Computed values

* Ti2TaWCo8 (R3m): SevenNet-0 (machine-learned potential) shear modulus (Hill average) 61.06 GPa, Young's modulus (Hill average) 167.2 GPa, elastic constant C11 300.9 GPa, elastic constant C12 169.7 GPa, elastic constant C13 163.5 GPa, elastic constant C33 315.9 GPa
* NbWV2Ge8 (Pmmm): PET-OMAD-S (machine-learned potential) shear modulus (Hill average) 109.2 GPa, Young's modulus (Hill average) 263.1 GPa